| formula | symmetry | system | theory | remark | result |
|---|---|---|---|---|---|
| tungsten | - | vanadium substitutional | DFT-r2SCAN | the same calculation in PBEsol missed its lab check | relaxation volume ΔV_rel -2.6 Å3; strain derivative of the formation energy under tensile biaxial strain in the (110) plane 62 meV/%; ∂E_form/∂ε for [100] uniaxial loading with free lateral relaxation, tensile strain positive 24 meV/% |
| amorphous Al₂O₃ surface bearing 7.2 OH groups per nm² | - | reaction O-H* + BuCCH → O-(BuCCH·H)* (BuCCH = 1-hexyne), surface cell area 1.11 nm² | r²SCAN+rVV10 | not checked against measurements; includes a surface proton's move; one patch of a glass that a learned potential made; other bonds change too; the slab has a lower form | ΔE_r for forming the adsorbed products from the non-interacting reactants -0.87 eV |
| Si₃N₄ (amorphous, 4.3 NH₂ + 4.3 NH per nm²) | - | N atom (bonded to 2 C and Zr; one of 3 alike) of intact adsorbed Zr(NMe2)4, at a coverage of 0.86/nm² | r²SCAN+rVV10 | one small patch, and a learned potential made the glass; the surface is metastable, as it has a lower form; partly dissociated, with a bond stretched by over 18%; a bond of the surface opens | bond length d(N-C) 1.45 Å; bond length d(N-Zr) 2.08 Å; z − z(top heavy atom of the adsorbate-free surface) 3.3 Å |
| tungstenite (tungsten disulfide) | No. 194 | Ba on the W site (Ba_{W}) | DD-RSH-CAM | not converged with the cell's size; unreliable, as a larger cell changes the relaxation energy greatly | ⟨ħω⟩ (h⁺ capture, initial q = -2) 17 meV |
| gas-phase dissociative electron attachment e⁻ + SiCl3(OPh) → SiCl2(OPh)⁻ + Cl | - | - | r²SCAN-D4//ωB97X-D3(BJ) | not checked against measurements | thermochemical threshold at 0 K 2.10 eV |
| bare CoSi2(111), ending in a Si-Co-Si trilayer | - | surface Si atom (bonded to 3 Co and Si, and to N of the adsorbate; 0.1 Å above the adsorbate-free surface's top heavy atom; one of 2 alike) beside intact adsorbed ZrCp(NMe2)3, coverage 0.91 per nm² | RPBE ΔSCF on r²SCAN+rVV10 geometries | its lab check passed, but had no case like this | Si 2p3/2 XPS peak position on a Fermi-referenced binding-energy scale calibrated with one measured line 99.48 eV; Si 2p3/2 chemical shift referenced to the substrate's own Si 2p3/2 line -0.02 eV |
| clean (110)-oriented NiAl surface | - | surface Al atom (bonded to 6 Ni and 4 Al, and to I of the adsorbate; 0.1 Å below the adsorbate-free surface's top heavy atom) beside reacted HI (split into I (on Al and Ni) and H (on Ni)), at a coverage of 1.08/nm² | r²SCAN+rVV10 | other products may be lower | min. Al-Ni bond distance 2.44 Å; max. Al-Ni bond distance 2.50 Å; length of the shortest aluminum–aluminum bond 2.87 Å; largest bonded Al–Al distance 2.89 Å; Al–I bond length to the adsorbate 2.89 Å |
| an isolated pair of neutral Mg and Cr atoms | - | lowest electronic state found, relative to the separate atoms | scalar-relativistic MP2 | not checked against measurements | interatomic potential energy U(r) at r = 0.15 Å 9996.5 eV; interatomic potential energy U(r) at r = 0.2 Å 5700.5 eV; interatomic potential energy U(r) at r = 0.25 Å 3588.6 eV; interatomic potential energy U(r) at r = 0.3 Å 2443.0 eV; interatomic potential energy U(r) at r = 0.35 Å 1684.7 eV; interatomic potential energy U(r) at r = 0.4 Å 1167.4 eV |
| gas-phase reaction BMe2(dmae) → BMe2 + dmae | - | dmae: 2-dimethylaminoethoxo | ωB97M-V//PBE0-D3(BJ) | not checked against measurements | bond-breaking enthalpy at 298 K 584.8 kJ/mol; Gibbs free energy change of the reaction at 298 K and 1 bar 515 kJ/mol; Gibbs free energy change of the reaction at 500 K and 1 bar 468 kJ/mol; Gibbs free energy change of the reaction at 700 K and 1 bar 421 kJ/mol |
| a-In–Ga–Zn–O with cation ratio In:Ga:Zn = 1:1:4 | - | H atom (neighbours Zn at 1.80 Å (which has 3 O), Zn at 1.87 Å (4 O); nearest O at 2.13 and 2.31 Å) with the most spin in its sphere at an O vacancy holding two H (charge +1; as two H on metals; the missing O was bonded to 2 In and 2 Zn; nearest metals Zn at 2.0 Å, In at 2.0 Å, Zn at 2.2 Å, In at 2.9 Å and Ga at 3.0 Å) | LAK on r²SCAN geometries | a learned potential made the glass; the structure isn't a minimum in HSE06; this form is never the stable one in HSE06 | ¹H Fermi contact hyperfine coupling 720 MHz; ¹H hyperfine coupling tensor principal component (smallest in magnitude) 717 MHz; second-strongest principal hyperfine coupling to the hydrogen-1 nucleus 721 MHz; ¹H A-tensor principal value (largest by absolute value) 723 MHz |
| zincblende Al₀.₇₅Sc₀.₂₅N with 4.17% La cation substitution | - | stress-free, Al₃₄Sc₁₂La₂N₄₈ SQS supercell, one configuration | DFT-r2SCAN | not checked against measurements | E − E_wz 111.3 meV per formula unit |
| 4H-silicon carbide | - | complex formed by O on the C site and N on the C site (O_{C}–N_{C}), 4H host, C1-symmetric defect of net charge +1 | PBEsol at r²SCAN's lattice | - | average O–Si bond length over 3 bonds to the defect O 1.810 Å; average N–Si bond length over 3 bonds to the defect N 1.824 Å |